Computed values

DD-PBE0 on HSE06 geometries run on 4H-carborundum, S–vacancy complex (S_{C}–Vac_{C}), 4H polytype, charge +1, spin 1/2, on the hexagonal site of C and the quasi-cubic site of C, about Cs symmetry, nucleus: C with 4 Si at 1.87 to 1.90 Å, 1.88 Å from the atom with the most spin, mean of 2 alike finished: ¹³C Fermi contact term a = 22.5 MHz, b(¹³C) (where A∥ = a + 2b) = 7.37 MHz, spin density integrated over the atom's Voronoi cell = 0.069 electrons
PBEsol on HSE06 geometries run on cubic C (carbon) (Fd-3m, #227), Co on a lattice site (Co_{C}), charge 0, spin 1/2, about C2v symmetry, nucleus: C with 4 C at 1.52 to 1.56 Å, 2.48 Å from the atom with the most spin, mean of 4 alike finished: ¹³C Fermi contact term a = -5.27 MHz, b(¹³C) (where A∥ = a + 2b) = 0.56 MHz, spin density integrated over the atom's Voronoi cell = 0.000 electrons